{"formula": "(010) Ca7Pd2Au2 surface", "sg": "Imm2, no. 44", "case": "film 7.6 angstroms in thickness", "xc": "GAM", "remark": "doubtful: it includes the strain energy of another functional's geometry", "surface energy σ [J m⁻²]": 0.84}
{"formula": "(10-11) CaZn2Bi2 surface", "sg": "P-3m1, no. 164", "case": "film 7.0 angstroms in thickness", "xc": "r2SCAN+SOC", "surface energy σ [J m⁻²]": 0.26}
{"formula": "(110) CuZnAs surface", "sg": "F-43m, no. 216", "case": "film 4.1 angstroms in thickness", "xc": "PET-OMAD-S (machine-learned potential)", "surface energy σ [J m⁻²]": 0.61}
{"formula": "(11-20) CoCuSnBi surface", "sg": "P3m1, no. 156", "case": "film 8.1 angstroms in thickness", "xc": "BEEF-vdW", "remark": "doubtful: it includes the strain energy of another functional's geometry", "surface energy σ [J m⁻²]": 0.89}